DFT results

At the MACE-MPA-0 (machine-learned potential) level, Ti3Ni2AgAl15 (Cm) shows a transverse speed of sound in a polycrystal of 2.962 km/s and an elastic Debye temperature of 395.1 K.

According to MACE-MPA-0 (machine-learned potential), Y2PdPtGa4Al8 (I4/mmm) has a transverse speed of sound in a polycrystal of 2.794 km/s and an elastic Debye temperature of 351.4 K.

At the PET-OMAD-S (machine-learned potential) level, BaSr3Ge2As4 (P21) shows a transverse speed of sound in a polycrystal of 2.191 km/s and an elastic Debye temperature of 238.7 K.

At the EAM (force field) level, Ti2Co3NiAl10 (Amm2) (remark: doubtful: it relaxed to a cell whose proportions differ from the given one's by over 8%) shows a transverse speed of sound in a polycrystal of 2.950 km/s and an elastic Debye temperature of 394.3 K.

According to PET-OMat-S (machine-learned potential), Mg2Cd2PdPtCu6 (R3m) has a transverse speed of sound in a polycrystal of 2.164 km/s and an elastic Debye temperature of 291.1 K.

At the PET-OMat-S (machine-learned potential) level, Sc8MnFeCu6 (Fmmm) shows a transverse speed of sound in a polycrystal of 2.560 km/s and an elastic Debye temperature of 332.1 K.

At the PET-OMat-S (machine-learned potential) level, Mg2Hf3ZrIn2 (Fmmm) shows a transverse speed of sound in a polycrystal of 2.256 km/s and an elastic Debye temperature of 269.0 K.

At the MACE-MPA-0 (machine-learned potential) level, Mn6CoNiP8 (Cm) shows a transverse speed of sound in a polycrystal of 4.484 km/s and an elastic Debye temperature of 657.2 K.

According to MACE-MPA-0 (machine-learned potential), LaYSi2 (Amm2) has a transverse speed of sound in a polycrystal of 3.068 km/s and an elastic Debye temperature of 351.5 K.

At the rigid-ion Morse (force field) level, Mg4SnGeO8 (F-43m) shows a transverse speed of sound in a polycrystal of 3.722 km/s and an elastic Debye temperature of 557.4 K.

According to PET-MAD-S 1.6 (machine-learned potential), LaYNi2O5 (Pm) has a transverse speed of sound in a polycrystal of 2.953 km/s and an elastic Debye temperature of 426.8 K.

At the PET-OMat-S (machine-learned potential) level, Ti2HfIr2CoAlGa (I212121) (remark: doubtful: it relaxed to a cell whose proportions differ from the given one's by over 8%) shows a transverse speed of sound in a polycrystal of 1.955 km/s and an elastic Debye temperature of 265.1 K.

According to r²SCAN, MgCoNi2N (P4/mmm) has a transverse speed of sound in a polycrystal of 3.659 km/s and an elastic Debye temperature of 549.4 K.

At the EAM (force field) level, Ni2Pt2Ag5 (Immm) shows a transverse speed of sound in a polycrystal of 1.896 km/s and an elastic Debye temperature of 257.2 K.

At the SevenNet-0 (machine-learned potential) level, Cd2ZnHg5S2Te6 (Cm) shows a transverse speed of sound in a polycrystal of 1.179 km/s and an elastic Debye temperature of 123.3 K.

At the MACE-MPA-0 (machine-learned potential) level, PdPt2AgO6 (Cmmm) shows a transverse speed of sound in a polycrystal of 2.338 km/s and an elastic Debye temperature of 340.5 K.

According to PET-OMat-S (machine-learned potential), PuZnGa (Imma) has a transverse speed of sound in a polycrystal of 1.595 km/s and an elastic Debye temperature of 198.5 K.

According to PET-OMAD-S (machine-learned potential), Li2In4Bi2Se3S (C2) has a transverse speed of sound in a polycrystal of 1.424 km/s and an elastic Debye temperature of 155.5 K.

At the PET-MAD-S 1.6 (machine-learned potential) level, K4IBrCl2F4 (Amm2) shows a transverse speed of sound in a polycrystal of 1.609 km/s and an elastic Debye temperature of 186.7 K.

At the MACE-MPA-0 (machine-learned potential) level, RhPd5Au3 (Imm2) shows a transverse speed of sound in a polycrystal of 1.847 km/s and an elastic Debye temperature of 244.7 K.

At the GGA-PBEsol level, Hf4CoAg (P4/mmm) shows a transverse speed of sound in a polycrystal of 2.138 km/s and an elastic Debye temperature of 269.1 K.

At the MACE-MPA-0 (machine-learned potential) level, ZnCd2HgTe4 (P-42m) shows a transverse speed of sound in a polycrystal of 1.530 km/s and an elastic Debye temperature of 156.2 K.

At the r²SCAN level, La2NiPdZn (Cm) shows a transverse speed of sound in a polycrystal of 1.617 km/s and an elastic Debye temperature of 194.8 K.

According to MACE-MPA-0 (machine-learned potential), ZnHgSe2 (Cm) has a transverse speed of sound in a polycrystal of 1.605 km/s and an elastic Debye temperature of 178.6 K.

At the GGA-PBEsol level, Mn2NiAl3 (P4/mmm) shows a transverse speed of sound in a polycrystal of 3.917 km/s and an elastic Debye temperature of 560.9 K.

At the PET-OMat-S (machine-learned potential) level, TaNb4Fe (C2/m) shows a transverse speed of sound in a polycrystal of 1.942 km/s and an elastic Debye temperature of 254.3 K.

At the r²SCAN level, LaYO3 (C2/m) shows a transverse speed of sound in a polycrystal of 2.765 km/s and an elastic Debye temperature of 374.1 K.

According to MACE-MPA-0 (machine-learned potential), W4Ru6NiPt (P1) has a transverse speed of sound in a polycrystal of 2.476 km/s and an elastic Debye temperature of 338.3 K.

According to r²SCAN, ZrTi3Ta2Ge4 (Amm2) has a transverse speed of sound in a polycrystal of 3.281 km/s and an elastic Debye temperature of 424.8 K.

At the Stillinger-Weber (force field) level, CdHg4SeS3Te (C222) shows a transverse speed of sound in a polycrystal of 1.702 km/s and an elastic Debye temperature of 189.1 K.

At the MACE-MPA-0 (machine-learned potential) level, La2PtPdAsP (Cm) shows a transverse speed of sound in a polycrystal of 2.041 km/s and an elastic Debye temperature of 243.1 K.

At the HISS level, FrAgSnCl4F2 (C2) shows a transverse speed of sound in a polycrystal of 1.021 km/s and an elastic Debye temperature of 109.2 K.